DFT results

Zr3RuO(110) slab (space group Cmcm), 6.3 Å film
functional: HSE
near-Fermi-level density of states (DOS, window half-width ≈ 0.2 eV): 0.348 states/eV per atom

Ta5W4Zn, (101)-cut slab, about 13 Å thick ({510} on the underlying cubic axes), with Hf for the outermost Ta
functional: r²SCAN
near-Fermi-level density of states (DOS, window half-width ≈ 0.2 eV): 0.662 states/eV per atom

Ti2Ru3Ni2Al3(110) slab (space group C2/m), 8.0 Å film
functional: LDA
near-Fermi-level density of states (DOS, window half-width ≈ 0.2 eV): 0.546 states/eV per atom

Rh3Cu7(110) slab (space group C2/m), 3.5 Å film
functional: WC
near-Fermi-level density of states (DOS, window half-width ≈ 0.2 eV): 1.338 states/eV per atom

CrRh2 (space group P6_3/mmc)
functional: r²SCAN
near-Fermi-level density of states (DOS, window half-width ≈ 0.2 eV): 0.743 states/eV per atom

Co4Cu(100) slab (space group I4/m), 8.2 Å film
functional: r²SCAN
near-Fermi-level density of states (DOS, window half-width ≈ 0.2 eV): 0.762 states/eV per atom
spin polarization ratio near the Fermi energy: -60.57 %
highest spin magnetic moment among all atomic sites: 2.103 μB

Y3Sb2Te (space group P-3m1)
functional: BLYP
near-Fermi-level density of states (DOS, window half-width ≈ 0.2 eV): 0.329 states/eV per atom

LaAu2GaSi(100) slab (space group P4/nmm), 10.8 Å film
functional: HSE
near-Fermi-level density of states (DOS, window half-width ≈ 0.2 eV): 0.358 states/eV per atom

Zr5Ag (space group P4/mmm)
functional: HSE
near-Fermi-level density of states (DOS, window half-width ≈ 0.2 eV): 0.857 states/eV per atom

BaCuGa3(100) slab (space group I4mm), 8.8 Å film
functional: LDA
remark: doubtful
near-Fermi-level density of states (DOS, window half-width ≈ 0.2 eV): 0.639 states/eV per atom

HfPd2Cu (space group P4/mmm)
functional: r²SCAN+rVV10+SOC
near-Fermi-level density of states (DOS, window half-width ≈ 0.2 eV): 0.293 states/eV per atom
⟨vF⟩: 6.607 10⁵ m/s

YCoAl2, (001)-cut slab, about 14 Å thick
functional: HSE
near-Fermi-level density of states (DOS, window half-width ≈ 0.2 eV): 0.424 states/eV per atom